{"compound": "NiV2F12", "space_group": "P-1", "system": "sheet, 2 layers", "method": "r²SCAN+rVV10", "electron affinity [eV]": 6.95}
{"compound": "V3S4", "space_group": "#176", "system": "boron replacing sulfur (6-fold site), on 1 of 16 sublattice sites", "method": "rev-vdW-DF2", "electronic density of states near the Fermi level (within about 0.4 eV) [states/eV per atom]": 0.591}
{"compound": "MgV4GaC2", "space_group": "#187", "system": "neutral carbon vacancy, 32 atoms per supercell, pure elements as reference", "method": "MACE-MPA-0 (machine-learned potential)", "energy of formation [eV]": 2.50}
{"compound": "Nb3WV2C6", "space_group": "#6", "system": "neutral niobium vacancy (site 2 of 3), 24 atoms per supercell, pure elements as reference", "method": "DFT-HSE06", "remark": "doubtful: it includes the strain energy of another functional's geometry", "energy of formation [eV]": 4.53}
{"compound": "PoGa2Se4", "space_group": "#87", "method": "PET-MAD-S 1.6 (machine-learned potential)", "C44 [GPa]": 17.70, "Poisson's ratio νH in the Hill approximation": 0.171, "longitudinal acoustic velocity (polycrystalline average) [km/s]": 2.887, "transverse sound velocity vt of the polycrystalline aggregate [km/s]": 1.819, "elastic-constant Debye temperature TD [K]": 197.9}
{"compound": "HgZn2S3", "space_group": "Pmm2", "method": "DFT-HSE06", "formation energy per atom [eV per atom]": -0.72}
{"compound": "Ta3C2", "space_group": "#166", "system": "scandium replacing tantalum (6-fold site), on 1 of 21 sublattice sites", "method": "DFT-PBEsol", "substitution energy E_sub [eV]": -0.63}
{"compound": "ScIrBi(110)", "space_group": "#216", "system": "11.3 Å thick layer", "method": "DFT-HSE06", "remark": "doubtful: it includes the strain energy of another functional's geometry", "surface energy σ [J m-2]": 1.14}
{"compound": "Cu2InAlS2Se2", "space_group": "#5", "system": "neutral aluminum vacancy, 32 atoms per supercell, pure elements as reference", "method": "r²SCAN+D3(BJ)", "energy of formation [eV]": 3.84}
{"compound": "Au2Cu3", "space_group": "Immm", "method": "DFT-PBEsol", "electronic density of states near the Fermi level (within about 0.2 eV) [states/eV per atom]": 0.278, "Voigt–Reuss–Hill shear modulus [GPa]": 33.06, "E_VRH [GPa]": 92.91, "Poisson's ratio νH in the Hill approximation": 0.405, "longitudinal acoustic velocity (polycrystalline average) [km/s]": 3.834, "transverse sound velocity vt of the polycrystalline aggregate [km/s]": 1.530}
{"compound": "ZrV5Ir2", "space_group": "#115", "method": "MS2", "electronic density of states near the Fermi level (within about 0.4 eV) [states/eV per atom]": 0.770}
{"compound": "Ba3V2O8", "space_group": "#166", "system": "titanium replacing vanadium, on 1 of 4 sublattice sites", "method": "DFT-HSE06", "remark": "doubtful: the cells may differ in a second way, such as a distortion that only some of them made, so their differences needn't come from the stated change", "computed largest gap near EF [eV]": 4.630, "computed electronic gap between occupied and empty levels [eV]": 0.000, "lab value": "undoped Ba3V2O8 (rhombohedral, R-3m): optical gap = 4.0 eV (fundamental absorption boundary, optical absorption)"}
{"compound": "Tl3FeCl5", "space_group": "#69", "system": "neutral thallium vacancy (9-fold site), supercell of 36 atoms", "method": "DFT-PBEsol", "total magnetic moment per cell [Bohr magnetons]": 17, "maximum site-projected spin moment [Bohr magnetons]": 3.403}
{"compound": "MoP", "space_group": "#156", "system": "arsenic replacing molybdenum, on 1 of 18 sublattice sites", "method": "DFT-r2SCAN", "lattice parameter a [Å]": 3.258, "length of lattice vector c [Å]": 3.186, "mean dopant–neighbour distance over the 6 closest atoms [Å]": 2.564, "change in average atomic volume [%]": 1.577}
{"compound": "Sr2AgCu3P4", "space_group": "#115", "system": "neutral native silver interstitial, 30 atoms per supercell, pure elements as reference", "method": "MACE-MPA-0 (machine-learned potential)", "energy of formation [eV]": 1.68}
{"compound": "Zn3STe2", "space_group": "#9", "method": "GLLB-SC", "harmonic mean of the directional hole effective masses [m_0]": 0.309}
{"compound": "Ba2Si3", "space_group": "#63", "method": "GAM", "electronic density of states near the Fermi level (within about 0.4 eV) [states/eV per atom]": 0.520}
{"compound": "SrCaSiO4", "space_group": "P21/m", "method": "M06-SX", "computed largest gap near EF [eV]": 6.782, "computed electronic gap between occupied and empty levels [eV]": 6.782}
{"compound": "Mn4AlSnC2", "space_group": "P-6m2", "system": "(11-20) surface, 5.9 Å film", "method": "DFT-HSE06", "remark": "not the ground state; doubtful", "workfunction [eV]": 4.20}
{"compound": "Pb6S2Se3Te", "space_group": "#6", "system": "germanium replacing lead (site 5 of 6), on 1 of 12 sublattice sites", "method": "MS2", "remark": "doubtful: it includes the strain energy of another functional's geometry", "substitution energy E_sub [eV]": 0.96}
{"compound": "SrRuFeO6", "space_group": "#149", "system": "osmium replacing iron, on 1 of 6 sublattice sites", "method": "r²SCAN+rVV10", "total magnetic moment per cell [Bohr magnetons]": 32, "maximum site-projected spin moment [Bohr magnetons]": 2.437}
{"compound": "CsKIn2F6", "space_group": "#146", "method": "DFT-PBEsol", "longitudinal acoustic velocity (polycrystalline average) [km/s]": 3.293, "transverse sound velocity vt of the polycrystalline aggregate [km/s]": 1.503, "elastic-constant Debye temperature TD [K]": 187.7}
{"compound": "Pb4Sn3Se2Te5", "space_group": "#8", "system": "antimony replacing lead (site 4 of 4), on 1 of 12 sublattice sites", "method": "PET-OMAD-S (machine-learned potential)", "substitution energy E_sub [eV]": 0.74}
{"compound": "Cd4S3Se", "space_group": "#8", "method": "DFT-r2SCAN", "average volume per atom [Å3/atom]": 26.3}
{"compound": "Ti2Ta2AlC3", "space_group": "P3m1", "system": "O substituting for C (site 4 of 6), 16.7% O", "method": "HSE03", "electronic density of states near the Fermi level (within about 0.4 eV) [states/eV per atom]": 0.283}
{"compound": "ThBrCl", "space_group": "#11", "system": "selenium replacing bromine, on 1 of 8 sublattice sites", "method": "r²SCAN+D3(BJ)", "lattice parameter a [Å]": 6.358, "lattice parameter b [Å]": 3.718, "length of lattice vector c [Å]": 7.239, "mean dopant–neighbour distance over the 3 closest atoms [Å]": 2.870, "change in average atomic volume [%]": 1.841}
{"compound": "Sc4CNSe2", "space_group": "#10", "system": "neutral nitrogen-on-carbon antisite defect, supercell of 32 atoms", "method": "HISS", "electronic density of states near the Fermi level (within about 0.4 eV) [states/eV per atom]": 0.261}
{"compound": "NiTa2O6", "space_group": "#136", "system": "cobalt replacing nickel, on 1 of 4 sublattice sites", "method": "DFT-PBEsol", "substitution energy E_sub [eV]": 0.02}
{"compound": "GaB2P2Sb(11-20)", "space_group": "#156", "system": "9.0 Å thick layer", "method": "DFT (LDA)", "electron affinity [eV]": 4.82}
{"compound": "Cr3Si-type Mo3Si", "system": "tungsten replacing silicon, on 1 of 8 sublattice sites", "method": "AM05", "remark": "doubtful: it includes the strain energy of another functional's geometry", "substitution energy E_sub [eV]": 2.66}
{"compound": "CuAl8", "system": "(100) slab, thickness ≈ 8 Å, indexed as {110} in the underlying cubic cell, Ga substituted for the outermost Al", "method": "DFT-PBEsol", "⟨dNN⟩ [Å]": 2.630, "distance between the outermost atomic planes [Å]": 6.771, "distance from a substituted site to the nearest host atom in the film [Å]": 2.677}
{"compound": "Mo2CoNi2Si4", "space_group": "#164", "method": "DFT-PBEsol", "electronic density of states near the Fermi level (within about 0.2 eV) [states/eV per atom]": 0.947}